Simulation summary

Calculations on Tl2AgVBr6 in P-1, triclinic with hybrid DFT (HSE06) yield a theoretical band gap of 2.27 eV.
With hybrid DFT (HSE06), we obtain for Bi6TiO8(PO4)2 in C2 a theoretical band gap of 4.05 eV.
Calculations on BaTi4N6 in Cmcm, orthorhombic with hybrid DFT (HSE06) yield a theoretical band gap of 1.08 eV.
With hybrid DFT (HSE06), we obtain for Ca2CoVO6 in P21/m, monoclinic a theoretical band gap of 2.50 eV.
Calculations on Ga2CrVO6 in R3 with hybrid DFT (HSE06) yield a theoretical band gap of 3.11 eV.
With hybrid DFT (HSE06), we obtain for YbBPO5 in P3221, trigonal a theoretical band gap of 3.37 eV.
Calculations on Tl3Bi3VS8 in R-3m, rhombohedral with hybrid DFT (HSE06) yield a theoretical band gap of 0.00 eV.
With hybrid DFT (HSE06), we obtain for BaBiO(AsO4) in P-1, triclinic a theoretical band gap of 4.75 eV.
With hybrid DFT (HSE06), we obtain for BaAgN in C2/m a theoretical band gap of 0.00 eV.
With DFT (r2SCAN), we obtain for Y5AgSi2 in I4/mcm, tetragonal a theoretical band gap of 0.00 eV.
With DFT (r2SCAN), we obtain for Sn5Bi in P6/mmm, hexagonal a theoretical band gap of 0.00 eV.
Calculations on NaCdAlF6 in Pnma with hybrid DFT (HSE06) yield a theoretical band gap of 7.12 eV.
With hybrid DFT (HSE06), we obtain for Rb2Cu2MnCl6 in C2/m a theoretical band gap of 3.56 eV.
With r2SCAN+rVV10, we obtain for CaAg2GeSe4 in I222, orthorhombic a theoretical band gap of 0.16 eV.
Calculations on C6H6F4N2O3 in P21, monoclinic with hybrid DFT (HSE06) yield a theoretical band gap of 4.36 eV.
With hybrid DFT (HSE06), we obtain for BaZn2Sb2 in Pnma, orthorhombic a theoretical band gap of 0.22 eV.
As measured, Sc2O3 (cubic, Ia-3) has a band gap of 6.0 eV. With hybrid DFT (HSE06), we obtain for Gd2S3-type scandium oxide a theoretical band gap of 3.97 eV.
With hybrid DFT (HSE06), we obtain for CsCr2ZrO8 in P-3m1 a theoretical band gap of 0.16 eV.
Calculations on BaMo2O4(PO4)2 in P21/c, monoclinic with hybrid DFT (HSE06) yield a theoretical band gap of 4.49 eV.
With hybrid DFT (HSE06), we obtain for YTaPt2Sn2 in Pmn21, orthorhombic a theoretical band gap of 1.07 eV.
With hybrid DFT (HSE06), we obtain for NaScP2S6 in Fdd2 a theoretical band gap of 3.76 eV.
Calculations on C12H11Cl2HgNO3 in P-1 with r2SCAN+rVV10 yield a theoretical band gap of 2.71 eV.
Calculations on rubidium tellurite in P-3, trigonal with hybrid DFT (HSE06) yield a theoretical band gap of 4.78 eV.
Calculations on Rh2MoO6 in P42/mnm, tetragonal with hybrid DFT (HSE06) yield a theoretical band gap of 0.63 eV.
With DFT (r2SCAN), we obtain for RbTlPbF4 in I4mm, tetragonal a theoretical band gap of 3.77 eV.
Calculations on gadolinium diiodide in P63/mmc, hexagonal with hybrid DFT (HSE06) yield a theoretical band gap of 1.03 eV.
Calculations on Ra2ScTaO6 in Fm-3m, cubic with hybrid DFT (HSE06) yield a theoretical band gap of 4.70 eV.
Calculations on RbSbO(OH)4 in P-1, triclinic with DFT (r2SCAN) yield a theoretical band gap of 4.25 eV.
Calculations on LaYO2(O2) in Cm, monoclinic with GW (G0W0@r2SCAN) yield a theoretical band gap of 6.15 eV.
With DFT (r2SCAN), we obtain for Y3Zn3Al2 in Cmcm a theoretical band gap of 0.00 eV.
With hybrid DFT (HSE06), we obtain for Mg30ZnFeO32 in P4/mmm, tetragonal a theoretical band gap of 3.73 eV.
Calculations on C19H13CoNO5 in C2/c, monoclinic with hybrid DFT (HSE06) yield a theoretical band gap of 2.85 eV.